Calculations on La diffusing by the vacancy mechanism in titanium aluminum nitride Ti2AlN [P63/mmc] (replacing aluminum, with an aluminum-site vacancy as its partner) with RPBE on r2SCAN geometries (remark: the same calculation in r2SCAN missed its lab check; diffusion in real samples may be far faster) yield a Q with thermal equilibrium vacancies (relative to bulk Al) of 3.03 eV.
With ωB97X-D3(BJ), we obtain for the association complex formed by ReF6 and AlI3 in the gas phase before they exchange ligands to yield ReF5I and AlFI2 (multiplicity = 2) an Al-F internuclear distance for the bond formed in going from reactants to products of 1.97 Å and a Mayer bond order of the Al–F bond formed in the reaction of 0.36.
With ωB97M-V//ωB97X-D3(BJ), we obtain for the gas-phase dissociation YH(tBu)2 → Y(tBu)2 + H (remark: not checked against measurements) a bond dissociation energy at 0 K of 3.18 eV.
Calculations on a defect pair of a N-site vacancy and a Si atom occupying a B lattice site in BN [F-43m] (ground-state structure at each charge state q) with DD-r2SCAN (remark: not checked against measurements) yield a lowest principal elastic dipole moment at charge +2 and EF = Ev (positive sign: defect expands the lattice) of 3.0 eV, an elastic dipole P_mid (intermediate eigenvalue, positive for outward expansion of the crystal), charge +2, EF = VBM of 17.7 eV and an elastic dipole tensor, max. principal value (q = +2, EF at VBM, > 0 for expansion) of 17.7 eV.